aluminum gallium antimonide (Al3GaSb4) in P-43m, (001) plane strained biaxially by +2%
functional: HSE06@PBE
calculated smallest direct gap: 1.081 eV

hafnium tin oxide (HfSn3O8) in C2/m, (001) biaxial strain, ε∥ = +2.4%, ε⊥ = 0
functional: HSE06@PBE
calculated smallest direct gap: 3.157 eV

SnGe2SiO8 in Imm2, at 12 GPa
functional: vdW-DF-C09
calculated smallest direct gap: 2.179 eV

HfOS in P213, (001) biaxial strain, ε∥ = +1.5%, ε⊥ = 0
functional: PBE0@PBE
calculated smallest direct gap: 5.579 eV